Computed values

When a germanium–vacancy defect pair (Ge_Al–V_Al) in wurtzite AlN (charge +1, spin 3/2, about Cs symmetry, nucleus: Ge with 4 N at 1.81 to 1.89 Å, part of the defect, 3.75 Å from the atom with the most spin) is calculated with PBEsol on HSE06 geometries (remark: the isotropic part lacks core polarization), the ⁷³Ge Fermi contact hyperfine interaction is 1.99 MHz and the ⁷³Ge dipolar hyperfine constant T (A∥ = a_iso + 2T) is -0.08 MHz.
When a substitutional chromium dopant (Cr_Ge) in diamond-cubic Ge (at the measured lattice, charge -1, spin 3/2, about C3v symmetry, nucleus: Ge with 4 Ge at 2.42 to 2.45 Å, 4.12 Å from the atom with the most spin, mean of 3 alike) is calculated with HSE06 (remark: may be spin-contaminated; sensitive to the k-mesh; rough, as it's sensitive to the k-mesh; the isotropic part lacks core polarization), the ⁷³Ge Fermi contact hyperfine interaction is -6.93 MHz and the ⁷³Ge dipolar hyperfine constant T (A∥ = a_iso + 2T) is -0.19 MHz.
When manganese incorporated on the germanium sublattice (Mn_Ge) in rutile GeO2 (charge -1, spin 2, about D2h symmetry, nucleus: Ge with 6 O at 1.85 to 1.93 Å, 2.86 Å from the atom with the most spin, mean of 2 alike) is calculated with DD-PBE0 on HSE06 geometries (remark: the isotropic part lacks core polarization), the ⁷³Ge Fermi contact hyperfine interaction is -3.91 MHz and the ⁷³Ge dipolar hyperfine constant T (A∥ = a_iso + 2T) is -0.17 MHz.
When cadmium incorporated on the silicon sublattice (Cd_Si) in zinc-blende Si0.5Ge0.5 (an ordered alloy, charge 0, spin 1, about C3v symmetry, nucleus: Ge with 3 Si at 2.36 to 2.38 Å and 1 Cd at 2.60 Å, with the most spin, mean of 3 alike) is calculated with r2SCAN on HSE06 geometries (remark: the ground state is unsure; probably depends on the cell's size; the isotropic part lacks core polarization), the ⁷³Ge Fermi contact hyperfine interaction is -9.99 MHz and the ⁷³Ge dipolar hyperfine constant T (A∥ = a_iso + 2T) is -5.64 MHz.
When a carbon–germanium defect pair (C_Si–Ge_Si) in β-Si3N4 (charge -1, spin 1/2, about C1 symmetry, nucleus: Ge with 4 N at 1.81 to 1.88 Å, part of the defect, 3.02 Å from the atom with the most spin) is calculated with PBEsol on HSE06 geometries (remark: the isotropic part lacks core polarization), the ⁷³Ge Fermi contact hyperfine interaction is -108 MHz and the ⁷³Ge dipolar hyperfine constant T (A∥ = a_iso + 2T) is -2.51 MHz.
We ran r2SCAN on HSE06 geometries on a germanium–scandium defect pair (Ge_Zr–Sc_Zr) in m-ZrO2 (charge 0, spin 1/2, about C1 symmetry, nucleus: Ge with 6 O at 1.86 to 2.02 Å, part of the defect, 1.86 Å from the atom with the most spin) (remark: a lower, rearranged state exists; the isotropic part lacks core polarization) and found that its ⁷³Ge Fermi contact hyperfine interaction is 7.70 MHz and its ⁷³Ge dipolar hyperfine constant T (A∥ = a_iso + 2T) is 0.25 MHz.
When Ge on La's site next to interstitial O in hexagonal La2O3 (space group P-3m1) (charge 0, spin 1/2, about C1 symmetry, nucleus: Ge with 4 O at 1.76 to 1.78 Å, part of the defect, 3.1 Å from the atom with the most spin) is calculated with HSE06 (remark: this charge is never the stable one; the isotropic part lacks core polarization), the ⁷³Ge Fermi contact hyperfine interaction is 9.12 MHz and the ⁷³Ge dipolar hyperfine constant T (A∥ = a_iso + 2T) is 0.18 MHz.